{"compound": "Mg2TiGeN4", "space_group": "Pmn21", "method": "r2SCAN", "compression modulus [GPa]": 154}
{"compound": "C14H16CuF6N8O6S2", "space_group": "P-1", "method": "r2SCAN+rVV10", "NN N–H separation [Å]": 1.02, "NN C–H separation [Å]": 1.08, "NN C–F separation [Å]": 1.34, "NN C–N separation [Å]": 1.34, "NN O–S separation [Å]": 1.45, "NN Cu–N separation [Å]": 2.00}